Calculated properties

PBE predicts that a (010)-oriented surface of GaTi2Si (space group Pmc2_1) (10.2 Å film) has a work function Φ of 4.23 eV.